Calculated properties

Task: estimate the N12 result for rhombohedral Cl₆CoSn [#148] (remark: doubtful).
Answer: hole mass (harmonic mean over directions) 3.707 m_e

Q: What does WC give for orthorhombic BaO₃Ti [#38] (remark: doubtful)?
A: The hole mass (harmonic mean over directions) is 1.145 m_e.

Q: What does r2SCAN+D3(BJ)-ATM give for triclinic C₅H₃BrN₂O₂ [#1] (at 4 gigapascals) (remark: doubtful)?
A: The hole mass (harmonic mean over directions) is 2.024 m_e.

Q: What does DFT (r2SCAN) give for monoclinic B₃O₁₅P₃PbSr₂ [#5] ([100] axis strained uniaxially by +1%) (remark: doubtful)?
A: The hole mass (harmonic mean over directions) is 1.661 m_e.

Task: estimate the SCAN+rVV10 result for rhombohedral ordered RhSbSe₀.₂₅S₀.₇₅ [#146] (ε_biax = +3% in the (0001) plane, all other strains zero).
Answer: hole mass (harmonic mean over directions) 0.388 m_e

Q: What does optB88-vdW give for monoclinic C₆H₇N₃O₃ [#14] (ε_biax = +1.6% in the (001) plane, all other strains zero) (remark: doubtful)?
A: The hole mass (harmonic mean over directions) is 5.857 m_e.

Task: estimate the WC result for monoclinic Ag₂SSe₃SiZn [#8].
Answer: hole mass (harmonic mean over directions) 0.699 m_e

Q: What does rVV10 give for triclinic C₁₆H₄Br₄N₄ [#2] (remark: doubtful)?
A: The hole mass (harmonic mean over directions) is 0.969 m_e.